crystal & space group & case & theory & result \\
\hline
rhombohedral Al6MoO12 (aluminum molybdenum oxide) & R-3 & - & r2SCAN & bulk modulus B 239 GPa \\
α-AuTi & - & - & MS2 & calculated energy gap 0.00 eV \\
Y2WMoSi2C & Cm & - & PBEsol & atomic volume 17.2 Å³/atom \\
cubic TiFeIrZn intermetallic & F-43m & parallel (FM) spin order & MGGAC & density of states within about 0.4 eV of the Fermi energy 0.840 states/eV per atom; degree of spin polarisation around E_F -52.07 %; largest atomic spin magnetic moment 2.217 μB \\
rhombohedral Au6Al intermetallic & R-3 & at 5 GPa & PBEsol & density of states within about 0.2 eV of the Fermi energy 0.311 states/eV per atom \\
ZrTiSe3Te & Cm & at 1.5 GPa & LDA & density of states within about 0.2 eV of the Fermi energy 0.241 states/eV per atom \\
Ti3NbCoAl5 & P4mm & -3% uniaxial strain along [001] & r2SCAN & density of states within about 0.2 eV of the Fermi energy 0.739 states/eV per atom \\
monoclinic BaSrZr3O8 (barium strontium zirconium oxide) & Cm & - & r2SCAN+rVV10 & calculated energy gap 4.38 eV \\
monoclinic MnCoC2 (manganese cobalt carbide) & Pm & - & MS-B86bl & enthalpy of formation 0.49 eV atom⁻¹ \\
tetragonal CuSn3O4 (copper tin oxide) & P4mm & biaxial ε_∥ = -2%, (001) plane & rev-vdW-DF2 & calculated energy gap 0.00 eV \\
BaSrHfS4 & Cmmm & +1% biaxial strain in the (001) plane, other dimensions held & PBEsol & strain energy E_s 2.300 meV per atom; mean biaxial stress (tension positive) 1.390 GPa \\
tetragonal Cr4Ru intermetallic & I4/m & biaxial ε_∥ = -3%, (100) plane & PBEsol & atomic volume 11.3 Å³/atom \\
monoclinic MnMg2IBr5 & Cm & magnetic ordering: ferromagnetic & vdW-DF2 & total magnetic moment per atom 0.56 μB/atom \\
Mg2LaZnSb3 & P63/mmc & - & HSE06 & calculated minimum direct band gap 1.240 eV; hole effective mass (harmonic mean over directions) 0.181 m₀ \\
cubic TmMg3 intermetallic & Pm-3m & - & HISS & calculated energy gap 0.00 eV \\
triclinic Pt2Te2Se3S5 & P1 & - & rVV10 & atomic volume 23.8 Å³/atom \\